dried amorphous SiO2, with strained, exposed Si and 1.4 free OH per nm², reaction [C4H9S]* + Hf(NMe2)4 → NMe2* + [C4H9S]Hf(NMe2)3 (Hf(NMe2)4 = tetrakis(dimethylamido)hafnium) at a full inhibitor layer of butanethiol (bound by BuSH → C4H9S* + H*; 0.7 per nm²), 1.45 nm² cell / rev-vdW-DF2//r2SCAN+rVV10 (remark: not checked against measurements; an unconfirmed saddle; one patch of a glass that a learned potential made; the slab has a lower form) / ΔETS (vs. separated reactants): -0.34 eV / energy barrier with respect to the adsorbed state: 1.48 eV
non-crystalline Si3N4 with 4.3 surface NH2 and 4.3 surface NH per square nanometer, reaction [C5H7O2]* + Mo(NMe2)4 → NMe2* + [C5H7O2]Mo(NMe2)3 (Mo(NMe2)4 = tetrakis(dimethylamido)molybdenum) at a full inhibitor layer of acetylacetone (enol) (bound by Hacac + NH2* → C5H7O2* + NH3; 3.4 per nm²), 1.16 nm² surface unit cell / optB88-vdW//r2SCAN+rVV10 (remark: not checked against measurements; from a constrained structure, not a true saddle; its edge-sharing tetrahedra may be unusually reactive; one patch of a glass that a learned potential made; the slab has a lower form) / ΔETS (vs. separated reactants): 4.34 eV / energy barrier with respect to the adsorbed state: 5.49 eV
clean Ru(0001) surface, reaction Ru(chd)(CO)3 → Ru(chd)(CO)2* + CO* (Ru(chd)(CO)3 = tricarbonyl(1,3-cyclohexadiene)ruthenium) at a full inhibitor layer of trimethoxy(propyl)silane (bound by Si(nPr)(OMe)3 → SiC6H15O3* + ½ H2; 1.9 per nm²), less one molecule per cell,, 1.57 nm² surface unit cell / optB88-vdW//r2SCAN+rVV10 (remark: not checked against measurements; an unconfirmed saddle) / ΔETS (vs. separated reactants): -3.39 eV / shift of the transition-state energy by the inhibitor, inhibited less uninhibited surface, each at its best site: -0.17 eV
clean W(110) surface, reaction HfCp2Cl2 → C10H9Cl2Hf* + H* (by C-H scission; HfCp2Cl2 = dichlorobis(cyclopentadienyl)hafnium) at a full inhibitor layer of butanethiol (bound by BuSH → C4H9* + S* + ½ H2; 2.7 per nm²), 1.48 nm² surface unit cell / optB88-vdW//r2SCAN+rVV10 (remark: not checked against measurements; the inhibitors move aside, over an unknown barrier) / ΔETS (vs. separated reactants): 0.74 eV / energy barrier with respect to the adsorbed state: 1.79 eV / shift of the transition-state energy by the inhibitor, inhibited less uninhibited surface, each at its best site: 2.28 eV / reaction energy to the adsorbed products, relative to the separated reactants: 0.07 eV
amorphous Al2O3 with 7.2 OH per 100 Å² of surface, reaction O-H* + Mo(NMe2)4 → O-Mo(NMe2)3* + HNMe2 (Mo(NMe2)4 = tetrakis(dimethylamido)molybdenum) at a full inhibitor layer of bis(dimethylamino)dimethylsilane (bound by SiMe2(NMe2)2 + H* → SiC4H12N* + C2H7N; 1.8 per nm²), 1.11 nm² surface unit cell / optB88-vdW//r2SCAN+rVV10 (remark: not checked against measurements; from a constrained structure, not a true saddle; one patch of a glass that a learned potential made; the slab has a lower form) / ΔETS (vs. separated reactants): 0.38 eV / energy barrier with respect to the adsorbed state: 1.22 eV / shift of the transition-state energy by the inhibitor, inhibited less uninhibited surface, each at its best site: 1.61 eV